Calculated properties

With PBE0-D3(BJ)//ωB97X-D3(BJ), we obtain for the gas-phase reaction MoOF4 + HOSiH2OSiH2OH → MoO(OSiH2OSiH2OH)F3 + HF (second reactant: a molecular model of a pair of neighbouring silanols; surface modeled: silica) (remark: not checked against measurements; the new group bends back onto the metal, which a surface may not allow) a 298 K reaction enthalpy of -40.5 kJ mol⁻¹.